First-principles data

crystal; case; method; remark; net energy of relocating that O atom into the electrode [eV]
short-circuited NbN(111)/Pca2_1-Hf0.5Zr0.5O2(001)/NbN(111) heterostructure with each electrode terminated by its Nb plane; 8 cation planes thick, ordered alloy, rock-salt NbN strained to fit the film, abrupt single-domain model, polarization counted from cubic fluorite, polarized from bottom to top, with one O moved from the film's outermost layer into the electrode at the bottom interface, one per 79 Å², neutral cell; spin-polarized r2SCAN+rVV10 on geometries relaxed without spin; "the same calculation in r2SCAN+rVV10 missed its lab check; an electrode reconstructed; the defect may be spread over several sites"; 0.62